Simulation summary

Crystal; Symmetry; Method; Result
La3Sb2S; P-3m1; PBEsol; "elastic constant C33 90.38 GPa; elastic constant C44 55.88 GPa; ħω_p (directional average) 2.833 eV; basal-plane Drude plasma energy ħω_p 3.056 eV; ωp ∥ c 2.325 eV; direction-averaged ρλ 31.34 10⁻¹⁶ Ω m²"
hafnium selenide (Hf3Se2); I4/mmm; rVV10; "elastic constant C33 55.13 GPa; elastic constant C44 28.78 GPa; polycrystalline Poisson's ratio ν (Hill average) 0.217"